DFT results

crystal; theory; remark; kex per path, adatom ↔ surface atom (T = 25 °C) [s⁻¹]; kex per path, adatom ↔ surface atom (T = 100 °C) [s⁻¹]; kex per path, adatom ↔ surface atom (T = 250 °C) [s⁻¹]; kex per path, adatom ↔ surface atom (T = 400 °C) [s⁻¹]
isolated Ti adatom on Au(111) under 3% biaxial tensile strain; transition-state theory on PBEsol with r2SCAN+rVV10's prefactor; "not checked against measurements; the adatom is metastable, as it's lower once it enters or rearranges the surface; functionals disagree on its spin; the prefactor is assumed, and may be tenfold off; only a scale, as the barrier is under 3 kT"; 2.1e+11; 3.8e+11; 7.4e+11; 1.1e+12